At the DFT (PBEsol) level, Se on the O site (site 1 of 5) in β-magnesium molybdate (1 in 32) (remark: doubtful: the cell isn't fully relaxed) shows a substitutional energy of 5.1 eV.
According to r²SCAN+SOC, a neutral vacant C site (next to 6 Ti) in Al2C2Ti3W in P3m1 (32-atom cell, from the pure elements) has a defect formation enthalpy ΔH_f of 3.2 eV.
At the r2SCAN meta-GGA level, Co4Hf8Sb3Sn in Cm shows a mean Sn–neighbor distance (9 nearest neighbors) of 2.897 Å and a mean Sb–neighbor distance (9 nearest neighbors) of 2.901 Å.
At the HSE06+D3(BJ) level, a 2D slab of FeTaTe3 in P2_1/m (1 layer) shows a computed E_gap of 0.0 eV.